When the reaction Ir(EtCp)(chd)* → Ir(cyclo[C(CHCH3)CHCHCHCH])(chd)* + H* on Ir(111) precovered with 5.0 O per nm² (1.61 nm² cell, chd: 1,3-cyclohexadiene) is calculated with harmonic transition-state theory on r2SCAN+rVV10//rev-vdW-DF2 (remark: the same calculation in rev-vdW-DF2 missed its lab check on clean surfaces' barriers; an adsorbed state may be short-lived; may be too fast, as any rise to the separated fragments isn't counted), the log10 k_fwd (s⁻¹) at 200 °C is 8.8, the log10 k_fwd (s⁻¹) at 300 °C is 9.4 and the log10 k_fwd (s⁻¹) at 400 °C is 9.9.

We ran harmonic transition-state theory on RPBE//rev-vdW-DF2 on the reaction SiF3N(CH3)2* → SiF2N(CH3)2* + F* on Si-terminated CoSi2(111) (remark: the saddle is mainly another motion than the bond's breaking; the reactant is unbound in this method, so this means little) and found that its log10 k_fwd (s⁻¹) at 200 °C is 2.7, its log10 k_fwd (s⁻¹) at 300 °C is 4.2 and its log10 k_fwd (s⁻¹) at 400 °C is 5.2.

We ran harmonic transition-state theory on optB88-vdW//rev-vdW-DF2 on the reaction CCHCCHC* → CHCCHC* + C* on Rh(111) (remark: the same calculation in rev-vdW-DF2 missed its lab check on barriers) and found that its log10 k_fwd (s⁻¹) at 200 °C is 1.0, its log10 k_fwd (s⁻¹) at 300 °C is 3.2, its log10 k_fwd (s⁻¹) at 400 °C is 4.7 and its log10 of the reverse rate constant in s⁻¹ at 300 °C, per site at unit coverages is 2.7.

We ran harmonic transition-state theory on rev-vdW-DF2 on the reaction SiCl3* → SiCl2* + Cl* on Si-terminated NiSi2(111) (remark: this method missed its lab check on barriers) and found that its log10 k_fwd (s⁻¹) at 200 °C is 3.6, its log10 k_fwd (s⁻¹) at 300 °C is 5.1, its log10 k_fwd (s⁻¹) at 400 °C is 6.2 and its log10 of the reverse rate constant in s⁻¹ at 300 °C, per site at unit coverages is 5.3.

When the reaction CH3OH* + F* → CH3O* + HF* on Mo(110) precovered with 10.7 F per nm² (1.12 nm² cell) is calculated with harmonic transition-state theory on r2SCAN+rVV10//rev-vdW-DF2 (remark: the same calculation in rev-vdW-DF2 missed its lab check on clean surfaces' barriers; the layer rearranges into a lower form than its reference; the layer rearranges into a higher form than its reference, and a lower one may exist; the layer has a lower arrangement that the search missed), the 200 °C forward rate constant per site at unit coverages, log10(k/s⁻¹) is 7.4, the 300 °C forward rate constant per site at unit coverages, log10(k/s⁻¹) is 8.5 and the 400 °C forward rate constant per site at unit coverages, log10(k/s⁻¹) is 9.2.

When HCHO(ads) → HCO(ads) + H(ads) on Al-terminated RuAl(100) is calculated with harmonic transition-state theory on optB88-vdW//rev-vdW-DF2 (remark: the same calculation in rev-vdW-DF2 missed its lab check on barriers), the log10 k_fwd (s⁻¹) at 200 °C is 5.1, the log10 k_fwd (s⁻¹) at 300 °C is 6.4, the log10 k_fwd (s⁻¹) at 400 °C is 7.4, the log10 of the reverse rate constant in s⁻¹ at 300 °C, per site at unit coverages is 10.2 and the log₁₀ of the surface reaction probability per collision from the gas phase at 300 °C is 0.0.

When the decomposition of chemisorbed or physisorbed AlF2I to surface-bound AlF2 and I on Al/Ni-terminated NiAl(110) is calculated with harmonic transition-state theory on RPBE//rev-vdW-DF2 (remark: a bond is so stretched that an adsorbate may be little more than its pieces), the log10 k_fwd (s⁻¹) at 200 °C is 11.4, the log10 k_fwd (s⁻¹) at 300 °C is 11.6 and the log10 k_fwd (s⁻¹) at 400 °C is 11.7.

When the reaction Rh(acac)(CO)* → Rh(CO)* + acac* on Si-terminated MnP-type RhSi(011) (axes b < a < c) (acac: acetylacetonate) is calculated with harmonic transition-state theory on r2SCAN+rVV10//rev-vdW-DF2 (remark: the same calculation in rev-vdW-DF2 missed its lab check on barriers), the log10 k_fwd (s⁻¹) at 200 °C is 1.1, the log10 k_fwd (s⁻¹) at 300 °C is 3.1, the log10 k_fwd (s⁻¹) at 400 °C is 4.5 and the log10 of the reverse rate constant in s⁻¹ at 300 °C, per site at unit coverages is 4.4.

When the reaction Ir(Me-amd)* → Ir* + Me-amd* on Si-terminated IrSi(011) (axes b < a < c) (Me-amd: N,N'-dimethylacetamidinate) is calculated with harmonic transition-state theory on r2SCAN+rVV10//rev-vdW-DF2 (remark: the same calculation in rev-vdW-DF2 missed its lab check on barriers), the log10 k_fwd (s⁻¹) at 200 °C is 1.9, the log10 k_fwd (s⁻¹) at 300 °C is 3.8, the log10 k_fwd (s⁻¹) at 400 °C is 5.1 and the log10 of the reverse rate constant in s⁻¹ at 300 °C, per site at unit coverages is 7.4.

When chlorine transfer from adsorbed Ta(NH2)Cl2 to the N-terminated ε-TaN(10-11) surface to form adsorbed Ta(NH2)Cl is calculated with harmonic transition-state theory on rev-vdW-DF2 (remark: this method missed its lab check on barriers), the log10 k_fwd (s⁻¹) at 200 °C is 11.1, the log10 k_fwd (s⁻¹) at 300 °C is 11.4, the log10 k_fwd (s⁻¹) at 400 °C is 11.6 and the log10 of the reverse rate constant in s⁻¹ at 300 °C, per site at unit coverages is 6.2.

We ran harmonic transition-state theory on optB88-vdW//rev-vdW-DF2 on HCHO(ads) → HCO(ads) + H(ads) on Si-terminated PtSi(011) (axes b < a < c) (remark: the same calculation in rev-vdW-DF2 missed its lab check on barriers) and found that its log10 k_fwd (s⁻¹) at 200 °C is -1.7, its log10 k_fwd (s⁻¹) at 300 °C is 0.8, its log10 k_fwd (s⁻¹) at 400 °C is 2.7, its log10 of the reverse rate constant in s⁻¹ at 300 °C, per site at unit coverages is 4.9 and its log₁₀ of the surface reaction probability per collision from the gas phase at 300 °C is -0.1.

We ran harmonic transition-state theory on RPBE//rev-vdW-DF2 on the reaction Ti(cyclo[CCHCHCHCHCH])* → Ti* + cyclo[CCHCHCHCHCH]* on Si-terminated C54-TiSi2(111) (remark: only an estimate, as no saddle converged) and found that its log10 k_fwd (s⁻¹) at 200 °C is 4.9, its log10 k_fwd (s⁻¹) at 300 °C is 6.6, its log10 k_fwd (s⁻¹) at 400 °C is 7.8 and its log10 of the reverse rate constant in s⁻¹ at 300 °C, per site at unit coverages is 13.1.

When cyclo[CH(SiH)CHCHCHCH]* + * → cyclo[CH(Si)CHCHCHCH]* + H* on NiSi(111) (Ni/Si-terminated) is calculated with harmonic transition-state theory on RPBE//rev-vdW-DF2 (remark: the saddle is mainly another motion than the bond's breaking), the log10 k_fwd (s⁻¹) at 200 °C is 8.6, the log10 k_fwd (s⁻¹) at 300 °C is 9.6, the log10 k_fwd (s⁻¹) at 400 °C is 10.3 and the log10 of the reverse rate constant in s⁻¹ at 300 °C, per site at unit coverages is 2.4.

We ran harmonic transition-state theory on r2SCAN+rVV10//rev-vdW-DF2 on the reaction RuO* → Ru* + O* on Ru(10-11) (remark: the same calculation in rev-vdW-DF2 missed its lab check on barriers) and found that its log10 k_fwd (s⁻¹) at 200 °C is 10.4, its log10 k_fwd (s⁻¹) at 300 °C is 10.9, its log10 k_fwd (s⁻¹) at 400 °C is 11.2 and its log10 of the reverse rate constant in s⁻¹ at 300 °C, per site at unit coverages is 8.5.

We ran harmonic transition-state theory on rev-vdW-DF2 on the decomposition of surface-bound CH3O to surface-bound HCHO and hydrogen adatom on W(110) (remark: this method missed its lab check on barriers) and found that its log10 k_fwd (s⁻¹) at 200 °C is 5.1, its log10 k_fwd (s⁻¹) at 300 °C is 6.4, its log10 k_fwd (s⁻¹) at 400 °C is 7.3 and its log10 of the reverse rate constant in s⁻¹ at 300 °C, per site at unit coverages is 2.1.

We ran harmonic transition-state theory on RPBE//rev-vdW-DF2 on dissociation of adsorbed CH3CHCH into CH2CHCH* and H* on Si-terminated t-MoSi2(112) (tetragonal) and found that its log10 k_fwd (s⁻¹) at 200 °C is 2.3, its log10 k_fwd (s⁻¹) at 300 °C is 3.9, its log10 k_fwd (s⁻¹) at 400 °C is 5.1 and its log10 of the reverse rate constant in s⁻¹ at 300 °C, per site at unit coverages is 5.7.